Simulation summary

ScZrIr2 in P4/mmm by HSE03 -> atomic volume 17.1 Å^3/atom